First-principles data

compound	symmetry	case	functional	remark	result
MoSe2 (molybdenum selenide)	-	free-standing 2D crystal	revPBE	without LO-TO splitting	highest-frequency Γ mode without LO–TO splitting 340 cm-1
ZrNbO4	P21	-	LDA	-	atomic volume 11.0 Å3/atom
AlBN2	P-6m2, No. 187	-	rev-vdW-DF2	-	E_form -0.50 eV per atom
Pt3Se2Te4	C2/m, No. 12	C2/m ordering, 44% unlike pairs	r²SCAN+D3(BJ)	-	atomic volume 23.5 Å3/atom
Zn2SSe	R3m, No. 160	-	LDA	-	GH 33.78 GPa; isotropic Young's modulus in the Voigt–Reuss–Hill (VRH) scheme 88.59 GPa; elastic tensor component C11 131.3 GPa; elastic tensor component C12 55.18 GPa; elastic tensor component C13 47.33 GPa
Ti2SiGe	Pmmm, No. 47	+1.2% isotropic strain within the (100) plane	LDA	-	theoretical bandgap energy 0.00 eV
Ti-Mo compound TiMo	Cmmm, No. 65	-	r²SCAN	-	D(E) averaged from about 0.2 eV below to about 0.2 eV above EF 1.122 states/eV per atom; ⟨vF⟩ 4.601 10⁵ m/s; energy per atom referenced to the Pmm2 structure 7.04 meV per atom
MgSnP2 (magnesium tin phosphide)	Ima2, No. 46	-	GGA-PBE	-	atomic volume 22.0 Å3/atom
In2GaAlN4 (indium gallium aluminum nitride)	Pm, No. 6	[001], [010] shear strain component = +3.6%	HSE06@PBE	-	theoretical bandgap energy 1.81 eV
Ti3Co20B6 (titanium cobalt boride)	Fm-3m, No. 225	-	GGA-PBE	-	E_form -0.34 eV per atom
rock-salt InAs	Fm-3m	-	PBEsol+D3	-	D(E) averaged from about 0.2 eV below to about 0.2 eV above EF 0.540 states/eV per atom; ⟨vF⟩ 8.722 10⁵ m/s
Zn4Bi2S (zinc bismuth sulfide)	P4/mmm, No. 123	-	PBE+D3	-	D(E) averaged from about 0.2 eV below to about 0.2 eV above EF 0.378 states/eV per atom